When monoclinic Nb5TiN3 (space group Cm, monoclinic) is calculated with r²SCAN, the DOS within ~0.2 eV of E_F is 0.326 states/eV per atom.